crystal & space group & case & functional & remark & result \\
\hline
Cd4 S1 Se1 Te2 & Pmm2 & - & HSE06@PBE & - & calculated band-gap energy 1.24 eV \\
Al2 C2 Cr3 Nb1 & P3m1 & - & HSE & - & calculated band-gap energy 0.00 eV \\
Mg2 N4 Si1 Sn1 & I$\bar{4}$ & -2% uniaxial strain parallel to [001] & GGA-PBEsol & without LO-TO splitting & maximum zone-center phonon frequency (no LO-TO splitting) 770 cm-1 \\
Ni2CuAl3 & P3m1 & on the lattice of Ni2AgAl3 & MACE-MPA-0 (machine-learned potential) & - & elastic stiffness constant C$_{44}$ 34.14 GPa; Poisson's ratio (Hill) 0.314; aggregate compressional wave velocity V$_P$ 4.754 km/s; v$_t$ (polycrystal) 2.475 km/s; Debye temperature derived from elastic moduli 340.7 K \\
Mn1 S4 Si1 Tl2 & I$\bar{4}$2m & - & HSE & - & ΔE$_f$ -0.76 eV per atom \\
Cd1 Pb3 Se4 & I4/mmm & chemically ordered, I4/mmm & HSE & - & mean density of states in a window of roughly ±0.4 eV centred on E$_F$ 0.025 states/eV per atom \\
Co1 Ir1 Ni2 Sc4 & R$\bar{3}$m & - & r²SCAN & - & calculated band-gap energy 0.00 eV \\
N1 O1 Zr4 & I4$_1$md & -2% uniaxial strain parallel to [001] & r²SCAN & - & volume per atom 15.9 Å3/atom \\
Co1 Ni1 Si2 V2 & P$\bar{4}$m2 & under biaxial strain of -0.5% in the (001) plane & GGA-PBEsol & - & strain perpendicular to the (001) plane 0.451 % \\
Al1 Ga1 Np1 & P6/mmm & P6/mmm ordered phase, 40% dissimilar pairs & GGA-PBEsol & - & unit-cell edge length a 4.753 Å; c-axis length 11.02 Å; calculated density 10.28 g/cm^3; average nearest-neighbor distance 2.736 Å \\
Al2 Ni1 W3 & C2 & under 8 GPa pressure & SCAN+rVV10 & - & mean density of states in a window of roughly ±0.2 eV centred on E$_F$ 0.673 states/eV per atom \\
C$_{14}$H$_{10}$As$_4$ & P$\bar{1}$ & - & r2SCAN+D3(BJ) & - & electron effective mass m* 0.57 m₀ \\
LaHfSbO6 & P312 & - & GGA-PBEsol & - & lowest zone-center optical phonon frequency (negative if imaginary) 95.85 cm-1; average ε$_∞$ 4.132; strong-absorption onset (α = 10 μm⁻¹) 4.256 eV; reflectivity R(λ = 589 nm) 13.18 %; index of refraction at 589 nm 2.140; extinction coefficient at 589 nm 0.000 \\
Ta4VMn5 & P4/mmm & +1% biaxial strain in the (001) plane & HSE & - & mean density of states in a window of roughly ±0.2 eV centred on E$_F$ 0.186 states/eV per atom; E(ε) − E(0) 4.988 meV/atom; mean in-plane normal stress in the tension-positive convention 5.780 GPa \\
As1 Hg1 Sb1 & P4/nmm & - & optB88-vdW & - & calculated band-gap energy 0.00 eV \\
Mn2TiS4 & Cm & -0.8% biaxial strain in the (001) plane & r²SCAN & - & calculated band-gap energy 0.00 eV \\